Calculated properties

compound & case & theory & remark & result \\
\hline
bare Si(100) in the p(2×2) buckled-dimer reconstruction & surface Si atom (bonded to 3 Si, and to Cl of the adsorbate; 0.4 Å below the adsorbate-free surface's top heavy atom; one of 2 alike) beside reacted TaCl5 (split into Cl4Ta (on Si) and Cl (on Si)), adsorbate coverage of 0.85 per nm² & r2SCAN ΔSCF on r2SCAN+rVV10 geometries & its lab check passed, but had no case like this; other products may be lower & BE(Si 2p3/2) relative to E$_{vac}$ of the surface prior to adsorption (single-line experimental calibration) 105.11 eV; Si 2p3/2 core-level shift with respect to the substrate line 0.87 eV; initial-state Si 2p3/2 chemical shift referenced to the substrate signal 0.73 eV; final-state relaxation term in BE(Si 2p3/2) − BE(substrate Si 2p3/2) 0.14 eV \\
α-cristobalite SiO$_2$(101) slab with single (Q3) silanols at a coverage of 4.9 nm⁻² & Si atom (in a molecule with no bond to the surface; bonded to N and 3 C) of intact adsorbed SiMe3(NEt2), adsorbate coverage of 0.61 per nm² & HSE06 ΔSCF on r2SCAN+rVV10 geometries & its lab check passed, but had no case like this & BE(Si 2p3/2) relative to E$_{vac}$ of the surface prior to adsorption (single-line experimental calibration) 105.97 eV; Si 2p3/2 core-level shift with respect to the substrate line -2.72 eV \\